DFT results

Q: What does r²SCAN+rVV10 give for the reaction O-[C3H7Cl2Si]* + MoCl5 → O-MoCl4* + [C3H7Cl2Si]Cl at a full inhibitor layer of trichloro(propyl)silane (bound by Si(nPr)Cl3 + H* → SiC3H7Cl2* + HCl; 2.7 per nm²), less one molecule per cell, on amorphous Al₂O₃ with 7.2 OH per 100 Å² of surface (1.11 nm² cell) (remark: an unconfirmed saddle; one patch of a glass that a learned potential made; the slab has a lower form)?
A: The reacting Si–Cl bond distance at the saddle point is 2.12 angstrom, the reacting Mo–O bond distance at the saddle point is 1.89 angstrom, the reacting Si–O bond distance at the saddle point is 2.15 angstrom and the reacting Mo–Cl bond distance at the saddle point is 2.60 angstrom.

Q: What does r²SCAN+rVV10 give for the reaction O-[C3H9Si]* + MoO2Cl2 → O-MoO2Cl* + [C3H9Si]Cl at a full inhibitor layer of (diethylamino)trimethylsilane (bound by SiMe3(NEt2) + H* → SiC3H9* + C4H11N; 2.8 per nm²), less one molecule per cell, on amorphous SiO₂ with 4.1 OH per 100 Å² of surface (1.45 nm² cell) (remark: one patch of a glass that a learned potential made; the slab has a lower form)?
A: The reacting Si–Cl bond distance at the saddle point is 2.52 angstrom, the reacting Mo–O bond distance at the saddle point is 2.09 angstrom, the reacting Si–O bond distance at the saddle point is 2.15 angstrom and the reacting Mo–Cl bond distance at the saddle point is 2.47 angstrom.